Calculated properties

crystal	system	functional	remark	result
RbNbO<sub>3</sub> (4H)	zero-stress equilibrium geometry, C2221 symmetry	HSE06 on r²SCAN+rVV10 geometries	not checked against measurements; the 4H hexagonal cell's phonons weren't tested	calculated band gap 4.05 eV
polar orthorhombic (Pca21) Hf0.5Zr0.5O2 with N on 3.12% of the anion sites and F on 3.12% of the anion sites	stress-free, one quasi-random Hf16Zr16O60N2F2 cell, uniform polarization reversal through the tetragonal structure	HSE06 on r²SCAN+rVV10 geometries	-	calculated band gap (at the transition state) 5.49 eV
P21/c Hf<sub>0.5</sub>Zr<sub>0.5</sub>O<sub>2</sub> with 9.38% of the cations replaced by Al and 9.38% by V	unstressed, disorder represented by a single Hf<sub>13</sub>Zr<sub>13</sub>Al<sub>3</sub>V<sub>3</sub>O<sub>64</sub> quasirandom cell	DFT (r2SCAN)	not checked against measurements	calculated band gap (counting any defect levels) 2.35 eV
non-polar orthorhombic (Pbcn) Hf0.5Zr0.5O2 with Al on 6.25% of the cation sites and H on 3.12% of the anion sites	stress-free, one quasi-random Hf15Zr15Al2O62H2 cell	HSE06 on r²SCAN+rVV10 geometries	not checked against measurements	calculated band gap (counting any defect levels) 5.84 eV
wurtzite AlN with Mg on 6.25% of the cation sites and W on 2.08% of the cation sites	stress-free, one quasi-random Al44Mg3WN48 cell	HSE06 on r²SCAN+rVV10 geometries	this method missed its lab check	calculated band gap (counting any defect levels) 2.95 eV
wurtzite GaN with Mg on 8.33% of the cation sites and Si on 8.33% of the cation sites	(0001) film at 0% biaxial strain, one quasi-random Ga40Mg4Si4N48 cell, lowest unconstrained path found for polarization reversal in 48 formula units	HSE06 on r²SCAN+rVV10 geometries	-	calculated band gap (at the transition state) 3.13 eV
single-layer NbOI<sub>2</sub> with the NbOI<sub>2</sub> structure	ε<sub>biaxial</sub> = +4%, optimised from a polar initial guess	HSE06 on r²SCAN+rVV10 geometries	not checked against measurements	calculated band gap 2.05 eV
t-phase HfO<sub>2</sub> (space group P42/nmc) with 6.25 cation% Al and 3.12 cation% Mo	unstressed, disorder represented by a single Hf<sub>29</sub>Al<sub>2</sub>MoO<sub>64</sub> quasirandom cell	HSE06 on r²SCAN+rVV10 geometries	not checked against measurements; the tetragonal cell is distorted, and is tetragonal only on average	calculated band gap (counting any defect levels) 3.64 eV
P21/c HfO<sub>2</sub> with 12.5% of the cations replaced by La and 6.25% by Mo	unstressed, disorder represented by a single Hf<sub>26</sub>La<sub>4</sub>Mo<sub>2</sub>O<sub>64</sub> quasirandom cell	hybrid DFT (HSE06)	not checked against measurements; the monoclinic phase is strongly distorted	calculated band gap (counting any defect levels) 3.49 eV
Ca/Nb co-doped zinc-blende GaN (16.7% Ca and 8.33% Nb, as fractions of cation sites)	unstressed, disorder represented by a single Ga<sub>36</sub>Ca<sub>8</sub>Nb<sub>4</sub>N<sub>48</sub> quasirandom cell	DFT (PBEsol)	the same calculation in HSE06 missed its lab check	calculated band gap (counting any defect levels) 0.69 eV
wurtzite GaN with Mg on 16.7% of the cation sites and Si on 16.7% of the cation sites	(0001) film at +2% biaxial strain, one quasi-random Ga32Mg8Si8N48 cell, lowest unconstrained path found for polarization reversal in 48 formula units	HSE06 on r²SCAN+rVV10 geometries	-	calculated band gap (at the transition state) 3.01 eV
CuInP<sub>2</sub>S<sub>6</sub>-type monolayer of AgGaP<sub>2</sub>Se<sub>6</sub>	optimized after seeding polar displacements	HSE06 on r²SCAN+rVV10 geometries	not checked against measurements; it has no polar well	calculated band gap 1.84 eV
polar orthorhombic (Pca21) HfO2 with Er on 6.25% of the cation sites and compensating vacancies on 1.56% of the O sites	(001) film at +2% biaxial strain, one quasi-random Hf30Er2O63 cell, lowest unconstrained path found for polarization reversal in 32 formula units	HSE06 on r²SCAN+rVV10 geometries	the saddle is unconfirmed; 4f levels left out	calculated band gap (at the transition state) 5.21 eV
Sr<sub>4</sub>Ti<sub>3</sub>O<sub>10</sub> in the Ruddlesden-Popper structure with 2 substitutional Sn on the Ti sublattice per 2-formula-unit cell	lowest arrangement found, stress-free, space group Cmce	HSE06 on r²SCAN+rVV10 geometries	not checked against measurements; the Ruddlesden-Popper cell can't hold tilts that may lower it; functionals give different space groups	calculated band gap 3.53 eV
Al,P-codoped polar orthorhombic HfO<sub>2</sub> (Pca2₁) with 3.12% Al and 3.12% P on the cation sites	stress-free, single Hf<sub>30</sub>AlPO<sub>64</sub> special quasirandom structure, collective polarization reversal through the Pbcm intermediate with oxygen crossing the cation planes	HSE06 on r²SCAN+rVV10 geometries	a more distorted form of the stress-free polar phase is lower	calculated band gap (at the transition state) 5.50 eV
wurtzite-type AlN with magnesium substituted on 12.5% and tungsten on 4.17% of the cation sites	zero stress, single Al<sub>40</sub>Mg<sub>6</sub>W<sub>2</sub>N<sub>48</sub> SQS, homogeneous polarization switching via the nonpolar h-BN-like phase	HSE06 on r²SCAN+rVV10 geometries	-	calculated band gap (at the transition state) 1.94 eV
parallel bilayer of H-WTe2 on PtS2 in AbC BcB stacking	sites labeled bottom to top, uppercase for anions and lowercase for cations, strained to the same lattice parameter	HSE06 on r²SCAN+rVV10 geometries	not checked against measurements	calculated band gap 0.84 eV
La-doped polar orthorhombic ZrO<sub>2</sub> (Pca2₁) with La on 6.25% of cation sites and charge-compensating vacancies on 1.56% of O sites	polar-phase (111) in-plane lattice, ε<sub>∥</sub> = +3%, this phase in its lowest-energy epitaxial orientation, single quasirandom Zr<sub>30</sub>La<sub>2</sub>O<sub>63</sub> supercell	DFT (PBEsol)	not checked against measurements	calculated band gap (counting any defect levels) 3.63 eV
bilayer of GaSe-type GaInS2 (S-Ga-In-S from the bottom) on SnS2 in AbC BaaB stacking	sites labeled bottom to top, uppercase for anions and lowercase for cations, strained to the same lattice parameter	rev-vdW-DF2 with spin-orbit coupling	not checked against measurements	calculated band gap 0.81 eV
bilayer of GaSe-type GaInTe2 (Te-Ga-In-Te from the bottom) in AbbA CbbC stacking	sites labeled bottom to top, uppercase for anions and lowercase for cations	HSE06 on r²SCAN+rVV10 geometries	not checked against measurements	calculated band gap 1.56 eV
perovskite CaTiO3 with 2 Na for Ca and 1 O vacancy in 8 formula units	lowest arrangement found, stress-free, space group P1	DFT (LDA)	not checked against measurements	calculated band gap 2.37 eV
bilayer of GaSe-type Ga2SSe (Se-Ga-Ga-S from the bottom) on PtSe2 in AbC BaaB stacking	sites labeled bottom to top, uppercase for anions and lowercase for cations, strained to the same lattice parameter	HSE06 on r²SCAN+rVV10 geometries	not checked against measurements	calculated band gap 1.84 eV
monoclinic (P21/c) ZrO2 with La on 3.12% of the cation sites and V on 3.12% of the cation sites	stress-free, one quasi-random Zr30LaVO64 cell	DFT (r2SCAN)	not checked against measurements	calculated band gap (counting any defect levels) 2.18 eV
AlN in the flat-layer P6_3/mmc-type hexagonal structure (planarity imposed), cation sites 6.25% occupied by Zr and 2.08% vacant for charge neutrality	pinned to the wurtzite polymorph's (0001) surface mesh, biaxial in-plane strain of -1%, cation disorder from a single Al<sub>44</sub>Zr<sub>3</sub>N<sub>48</sub> SQS	HSE06 on r²SCAN+rVV10 geometries	this method missed its lab check	calculated band gap (counting any defect levels) 3.58 eV
zinc blende Al0.75Sc0.25N with Be on 2.08% of the cation sites and O on 2.08% of the anion sites	stress-free, one quasi-random Al35Sc12BeN47O cell	r²SCAN+rVV10	the same calculation in HSE06 missed its lab check	calculated band gap (counting any defect levels) 3.30 eV
orthorhombic (oIII, Pca2_1) Hf<sub>0.5</sub>Zr<sub>0.5</sub>O<sub>2</sub> with 3.12% of its oxygen sites left vacant without charge compensation	(001) film, -2% biaxial strain, Hf<sub>16</sub>Zr<sub>16</sub>O<sub>62</sub> SQS cell, homogeneous polarization switching via the tetragonal phase	HSE06 on r²SCAN+rVV10 geometries	-	calculated band gap (at the transition state) 2.01 eV
HfO<sub>2</sub> (Pbcn, SG 60) with yttrium at 6.25% of cation sites, charge neutrality being kept by oxygen vacancies at 1.56% of oxygen sites	polar-phase (111) in-plane lattice, ε<sub>∥</sub> = +3%, this phase in its lowest-energy epitaxial orientation, single quasirandom Hf<sub>30</sub>Y<sub>2</sub>O<sub>63</sub> supercell	HSE06 on r²SCAN+rVV10 geometries	not checked against measurements	calculated band gap (counting any defect levels) 5.14 eV
Y,P co-doped antipolar orthorhombic Pbca HfO<sub>2</sub> with 9.38% Y and 9.38% P on the cation sites	unstressed, disorder represented by a single Hf<sub>26</sub>Y<sub>3</sub>P<sub>3</sub>O<sub>64</sub> quasirandom cell	DFT (r2SCAN)	not checked against measurements	calculated band gap (counting any defect levels) 4.38 eV
heterobilayer with PtS<sub>2</sub> on top of polar CuBiP<sub>2</sub>S<sub>6</sub>	commensurate √3×√3/1×1 stack, 30° relative rotation, matching strain applied to the polar layer, its dipole moment directed away from PtS<sub>2</sub>, which faces its copper-free side	rev-vdW-DF2	not checked against measurements	calculated band gap 1.54 eV
6-layer WSe<sub>2</sub> in AbA BcB AbA CaC AbA BcB stacking	sites labeled bottom to top, uppercase for anions and lowercase for cations	DFT (LDA)	not checked against measurements	calculated band gap 0.94 eV
Hf<sub>0.5</sub>Zr<sub>0.5</sub>O<sub>2</sub> + 6.25 at.% Mg (cation basis), orthorhombic Pbca, antipolar, with 3.12% of O sites empty to balance the dopant charge	polar-phase (001) in-plane lattice, ε<sub>∥</sub> = +2%, this phase in its lowest-energy epitaxial orientation, single quasirandom Hf<sub>15</sub>Zr<sub>15</sub>Mg<sub>2</sub>O<sub>62</sub> supercell	HSE06 on r²SCAN+rVV10 geometries	not checked against measurements	calculated band gap (counting any defect levels) 5.15 eV
anatase TiO<sub>2</sub> with 4 Ti replaced by P and 1 Ti vacancy per 16 f.u.	lowest-energy configuration found, zero stress, space group P1	HSE06 on r²SCAN+rVV10 geometries	not checked against measurements	calculated band gap 4.10 eV